crystal & case & functional & remark & length of the shortest bond from chlorine to surface molybdenum [Å] & longest Cl–Mo bond length to the surface [Å] & vertical offset Δz from the highest non-H atom of the pre-adsorption surface [Å] \\
\hline
clean (110) surface of molybdenum & Cl atom (bonded to 3 Mo of the surface; one of 2 alike) of reacted TiCl4 (split into Cl2Ti (on Mo) and 2 × Cl (on Mo)), coverage 0.89 per nm² & r2SCAN+rVV10 & other products may be lower & 2.51 & 2.58 & 1.9 \\